DFT results

CuZrSiP [P4/nmm, #129], neutral Zr-site vacancy, 32 atoms per supercell, pure elements as reference by r2SCAN (remark: doubtful: it includes the strain energy of another functional's geometry) → E_f 4.85 eV
ordered Cd₀.₂Zn₀.₈S₀.₂Te₀.₈ [Imm2, #44], (100) surface plane, 8.7 Å slab by PBE → surface energy γ 0.24 J m⁻²
K₃B₂Nb₃O₁₂ [P31m, #157], Cs dopant on a K site, 1 in every 6 substituted by PET-MAD-S 1.6 (machine-learned potential) → ΔE_sub 0.41 eV
MgCd₂O₃ (magnesium cadmium oxide) [P-3m1, #164], (10-10) surface plane, 11.2 Å slab by LDA → work function Φ 5.49 eV
ordered Ga₀.₈Al₀.₂P [Imm2, #44] by HSEsol → calculated widest DOS gap near the Fermi level E_F 2.220 eV, calculated highest occupied to lowest unoccupied eigenvalue gap 2.220 eV
NbSiC₂ [P6₃mc, #186], N dopant on a C site (next to 3 Nb and 1 Si), 1 in every 16 substituted by r2SCAN+D3(BJ)-ATM → ΔE_sub -1.93 eV
Pb₄C₃Ge [P3m1, #156], (11-20) surface plane, 9.8 Å slab by PW91 → valence band maximum below the vacuum level 4.23 eV
Mo₃Fe₂CoB₃ (molybdenum iron cobalt boride) [Amm2, #38] by PBEsol → N(E) within ~0.4 eV of E_F 0.712 states/eV per atom, near-E_F spin polarization 2.73 %, maximum local spin moment 1.161 μ_B, mixing energy relative to MoFeB and MoCoB in the P-62m structure -2.093 meV per atom